CuHg2BSeS3 (space group No. 1) by r2SCAN → calculated E_gap 0.32 eV